First-principles data

1. TaMoSe₃Te, nanosheet, biaxial strain ε_∥ = +2%: DFT-r2SCAN N(E) within ~0.2 eV of E_F 0.444 states/eV per atom, strain energy 10.29 meV atom⁻¹, average in-plane stress (tensile positive) 2.372 N/m
2. KEuPd₅Cu₅ (Cmm2, #35), under biaxial strain of +0.75% in the (001) plane: RPBE+U maximum spin magnetic moment on a single atom 6.705 Bohr magnetons